Computed values

Formula	Symmetry	System	Functional	Remark	Result	measured
tetragonal IrCo	I4$_{1}$/amd, No. 141	(001) surface plane, t$_{film}$ = 3.7 Å	DFT-r2SCAN	-	theoretical bandgap 0.0 eV	-
monoclinic ordered Ta$_{0.875}$Nb$_{0.125}$C	P2/m, No. 10	point defect B$_\text{C}$ (site 4 of 4), 1 out of 16	PBEsol+DMFT	-	maximum PM-phase persistent d-shell moment 0.032 Bohr magnetons; largest unscreened (instantaneous) d-shell local moment 1.658 Bohr magnetons	-
tetragonal ordered PdIn$_{0.75}$Al$_{0.25}$	P4/mmm, No. 123	-	N12	doubtful	density of states within about 0.4 eV of the Fermi energy 0.317 states/eV per atom	-
Zn2TiO4	Fd-3m	-	DFT-r2SCAN	-	lattice parameter a 8.436 angstrom	a = 8.47 Å (cubic spinel, ceramic, as sintered, X-ray diffraction)